hexagonal BeCu₄Er (space group P6̄m2, hexagonal), (101̄0) facet, sites: 1 / RPA, on RPBE's structures / RPA adsorption energy of NH₃: -1.04 eV